compound & space group & theory & mixing energy relative to Fr2Se3 and Fr2S3 in the Cmc21 structure [meV/atom] \\
\hline
ordered Fr2Se0.5S2.5 & Cm, #8 & r²SCAN+D3(BJ)-ATM+SOC & -1.036 \\